[PBEsol] tetragonal Ba2TiTe4 [I4/mmm]: heat of formation = -1.22 eV atom⁻¹
[PBE] cubic Sc8Zr3Fe4 [Fm-3m]: heat of formation = -0.04 eV atom⁻¹
[PET-OMat-S (machine-learned potential)] rhombohedral Ge7C5 [R3]: heat of formation = 0.54 eV atom⁻¹
[LDA] monoclinic ordered Ge1.5Si1.5N4 [Pm]: heat of formation = -1.02 eV atom⁻¹